Task: estimate the r2SCAN on r2SCAN+rVV10 geometries result for a surface O atom (bonded to 3 La, and to Ru of the adsorbate; 0.1 Å above the adsorbate-free surface's top heavy atom) beside intact adsorbed RuO4 on adsorbate-free hexagonal La2O3(0001) (coverage 0.83 per nm²).
Answer: Bader charge of O (ground state) -1.26 e

Q: What does r2SCAN on r2SCAN+rVV10 geometries give for an O atom (in C3NiO3; bonded to C; one of 3 alike) of the adsorbed product of the step Ni(CO)4 → Ni(CO)3* + CO on hydroxylated monoclinic HfO2(-111) surface (2.3 terminal OH/nm², 2.3 bridging OH/nm²) (coverage 0.76 per nm²) (remark: the product may have lower forms)?
A: The Bader charge of O (ground state) is -1.14 e and the range of the initial-state O 1s shifts over the like atoms (highest less lowest) is 0.11 eV.